Simulation summary

Formula; Symmetry; Case; Functional; Remark; Dissolution energy of Sn with elemental bulk Sn and Al as reference states [eV]
OsAl; Pm-3m, No. 221; Sn_Al; optB86b-vdW on r²SCAN geometries; not checked against measurements; 1.93